DFT results

rearranged clean β-Si3N4(0001) following N → 3 F substitution at 5.3 sites/nm², reaction N(surface) + 3/2 F2(g) → 3 F(surface) + 1/2 N2(g), in-plane supercell area: 1.50 nm2
functional: HSE06//r2SCAN+rVV10
remark: not checked against measurements; a rebuilt layer, which a real surface needn't reach; its edge-sharing tetrahedra may be unusually reactive
mean energy of reaction for building up this coverage from zero: -12.98 eV

NiAl(110) slab, initially bare, with F surface coverage of 1.1 atoms per square nanometre, reaction 1/2 F2(g) → F(surface), in-plane supercell area: 0.92 nm2
functional: RPBE//r2SCAN+rVV10
remark: r2SCAN+rVV10 missed its lab check
mean energy of reaction for building up this coverage from zero: -3.42 eV

α-quartz SiO2(0001) after exchange of 2.8 O/nm² for F at a F:O ratio of 2:1, starting from the bare siloxane termination, reaction O(surface) + F2(g) → 2 F(surface) + 1/2 O2(g), in-plane supercell area: 1.44 nm2
functional: r2SCAN+rVV10
remark: not checked against measurements; a rebuilt layer, which a real surface needn't reach
mean energy of reaction for building up this coverage from zero: -4.49 eV

initially bare Cu(110), after adsorbing 16.7 N per nm², reaction N(g) → N(surface), 0.72 nm² cell
functional: rev-vdW-DF2//r2SCAN+rVV10
remark: r2SCAN+rVV10 missed its lab check; a rebuilt layer, which a real surface needn't reach; the slab may be too thin
mean energy of reaction for building up this coverage from zero: -4.26 eV

Si(100)-(2×1), with one H on each dimer atom, after replacing 3.4 H per nm² by I, reaction H(surface) + HI(g) → I(surface) + H2(g), 1.18 nm² cell
functional: rev-vdW-DF2//r2SCAN+rVV10
remark: r2SCAN+rVV10 missed its lab check on metals
mean energy of reaction for building up this coverage from zero: -0.96 eV
mean reaction energy between 1.7 nm⁻² and this coverage: -0.97 eV

restructured surface of fluorine-containing amorphous Al2O3 following exchange of 0.9 oxygen atoms per nm² for 2 F apiece, reaction O(surface) + 2 HF(g) → 2 F(surface) + H2O(g), in-plane supercell area: 1.11 nm2
functional: r2SCAN+rVV10
remark: not checked against measurements; one patch of a glass that a learned potential made
mean energy of reaction for building up this coverage from zero: -1.57 eV

hydroxylated bixbyite In2O3(111), with 3.4 bridging OH per nm², after replacing 2.3 OH per nm² by Br, reaction OH(surface) + 1/2 Br2(g) → Br(surface) + 1/2 O2(g) + 1/2 H2(g), in-plane supercell area: 1.78 nm2
functional: HSE06//r2SCAN+rVV10
remark: not checked against measurements
mean energy of reaction for building up this coverage from zero: 1.00 eV

I-covered Al(110) at a coverage of 6.7 I atoms/nm², starting from the clean surface, reaction I(g) → I(surface), in-plane supercell area: 0.90 nm2
functional: rev-vdW-DF2//r2SCAN+rVV10
remark: r2SCAN+rVV10 missed its lab check
mean energy of reaction for building up this coverage from zero: -2.60 eV

rearranged form of hydroxylated hexagonal La2O3(0001), with OH, after replacing 10.0 OH per nm² by Cl, reaction OH(surface) + 1/2 Cl2(g) → Cl(surface) + 1/2 O2(g) + 1/2 H2(g), 1.20 nm² cell
functional: r2SCAN+rVV10
remark: not checked against measurements; a rebuilt layer, which a real surface needn't reach
mean energy of reaction for building up this coverage from zero: 0.82 eV

initially bare amorphous HfO2, after replacing 5.0 O per nm² by 2 Cl each, reaction O(surface) + 2 HCl(g) → 2 Cl(surface) + H2O(g), 1.20 nm² cell
functional: r2SCAN+rVV10
remark: not checked against measurements; a rebuilt layer, which a real surface needn't reach; one patch of a glass that a learned potential made
mean energy of reaction for building up this coverage from zero: -1.45 eV
mean reaction energy between 2.5 nm⁻² and this coverage: -0.84 eV

N-covered Ir(111) at a coverage of 1.3 N atoms/nm², starting from the clean surface, reaction N(g) → N(surface), in-plane supercell area: 0.76 nm2
functional: rev-vdW-DF2//r2SCAN+rVV10
remark: r2SCAN+rVV10 missed its lab check
mean energy of reaction for building up this coverage from zero: -5.44 eV

initially bare TiN(100), after adsorbing 11.2 Cl per nm², reaction 1/2 Cl2(g) → Cl(surface), 0.71 nm² cell
functional: r2SCAN+rVV10
remark: not checked against measurements; a rebuilt layer, which a real surface needn't reach
mean energy of reaction for building up this coverage from zero: -2.06 eV
mean reaction energy between 8.4 nm⁻² and this coverage: -1.24 eV